First-principles data

Q: What does DD-RSH-CAM with spin-orbit coupling give for tetragonal Ga2TeS2 (space group I41md)?
A: The computed E_g^dir − E_g (DD-RSH-CAM) is 0.07 eV.

Q: What does DD-RSH-CAM with spin-orbit coupling give for MgHgCd2Se4 (space group I-42m)?
A: The computed E_g^dir − E_g (DD-RSH-CAM) is 0.00 eV.

Q: What does DD-RSH-CAM with spin-orbit coupling give for HgAl2Te4 (space group I-4)?
A: The computed E_g^dir − E_g (DD-RSH-CAM) is 0.00 eV.

Task: estimate the DD-RSH-CAM with spin-orbit coupling result for tetragonal AgCd2AlS4 (space group I-42m).
Answer: computed E_g^dir − E_g (DD-RSH-CAM) 0.03 eV

Task: estimate the DD-RSH-CAM with spin-orbit coupling result for rhombohedral YInSe3 (space group R3m).
Answer: computed E_g^dir − E_g (DD-RSH-CAM) 0.00 eV

Q: What does DD-RSH-CAM give for trigonal TiS2 (space group P-3m1)?
A: The computed E_g^dir − E_g (DD-RSH-CAM) is 0.57 eV.

Q: What does DD-RSH-CAM with spin-orbit coupling give for trigonal Sr3Nb6O11 (space group P-3m1)?
A: The computed E_g^dir − E_g (DD-RSH-CAM) is 0.39 eV.

Task: estimate the DD-RSH-CAM with spin-orbit coupling result for tetragonal CuAl3As2Se2 (space group P-4m2).
Answer: computed E_g^dir − E_g (DD-RSH-CAM) 0.00 eV

Q: What does DD-RSH-CAM with spin-orbit coupling give for AlTaO4 (space group Pbcn)?
A: The computed E_g^dir − E_g (DD-RSH-CAM) is 0.03 eV.

Q: What does DD-RSH-CAM with spin-orbit coupling give for orthorhombic ScSbS3 (space group Pnma)?
A: The computed E_g^dir − E_g (DD-RSH-CAM) is 0.07 eV.

Q: What does DD-RSH-CAM with spin-orbit coupling give for orthorhombic Li3SbS4 (space group Pmn21)?
A: The computed E_g^dir − E_g (DD-RSH-CAM) is 0.04 eV.

Task: estimate the DD-RSH-CAM with spin-orbit coupling result for defect chalcopyrite ZnGa2Te4 (space group I-4).
Answer: computed E_g^dir − E_g (DD-RSH-CAM) 0.11 eV

Task: estimate the DD-RSH-CAM with spin-orbit coupling result for monoclinic CaYAlSiO6 (space group Pc).
Answer: computed E_g^dir − E_g (DD-RSH-CAM) 0.02 eV

Task: estimate the DD-RSH-CAM with spin-orbit coupling result for Sr3Zr2O7 (space group Cmc21).
Answer: computed E_g^dir − E_g (DD-RSH-CAM) 0.04 eV

Q: What does DD-RSH-CAM with spin-orbit coupling give for orthorhombic In2Ga3As3S3 (space group Pmm2)?
A: The computed E_g^dir − E_g (DD-RSH-CAM) is 0.00 eV.

Q: What does DD-RSH-CAM with spin-orbit coupling give for half-Heusler TiPtSn?
A: The computed E_g^dir − E_g (DD-RSH-CAM) is 0.88 eV.